DFT results

TaRhCo (P6₃/mmc) / DFT (r2SCAN) / E_form: -0.32 eV/atom
BaRuFeSe₆ (P312) / DFT-PBEsol / mean density of states in a window of roughly ±0.2 eV centred on EF: 0.560 states/eV per atom / spin polarization around the Fermi energy: 5.42 % / elastic modulus C11: 71.76 GPa / elastic modulus C12: 60.25 GPa / elastic modulus C13: 43.49 GPa / elastic modulus C33: 60.85 GPa
Hf₂VAu (P4/mmm) / PET-OMat-S (machine-learned potential) / E_form: -0.24 eV/atom
CsScSeTe (R3m) / DFT-PBEsol / calculated direct band gap: 1.121 eV
GaAl₂N₃ (P3m1), (0001) biaxial strain, ε = -2% / DFT-PBEsol (remark: without LO-TO splitting) / top zone-centre optical mode: 795 1/cm
In₅As₄Sb (I4̄), sheared by +3.6% between the [001] and [110] axes / WC / elastic strain energy: 3.838 meV per atom / shearing stress (τ): 1.161 GPa
Cu3Au-type Pt₃In, uniaxial [001] strain of +1.2% / DFT (r2SCAN) (remark: without LO-TO splitting) / top zone-centre optical mode: 181 1/cm
Mg₃ZnO₂S₂ (Pmm2) / HISS (remark: doubtful: the cell and its end members may not have kept one structure) / mixing enthalpy with respect to Pmmn Mg₂OS and Pmmn Zn₂OS: -31.96 meV per atom
In2GaSb3 (I-4m2) / HSEsol / calculated band gap Eg: 0.19 eV
CdPt₅As (P4/mmm) / optB86b-vdW / calculated band gap Eg: 0.00 eV
BaAu₂O₂ (I4₁/amd) / DFT-PBEsol / electron band mass: 0.31 m_0
Te4O4SeS3 (Cm) / HSE06+D3(BJ) / calculated band gap Eg: 2.14 eV
ScAlN₂ (R3̄m) / rVV10 / calculated direct band gap: 1.517 eV
Hf2ZrGeO8 (I-4) / hybrid DFT (HSE06) / mean atomic volume: 10.8 Å3/atom
Na₂SrPbCl₆ (R3) / WC / calculated band gap Eg: 4.25 eV
AgZnAlTe₃ (Cm) / r2SCAN+rVV10 / calculated band gap Eg: 1.15 eV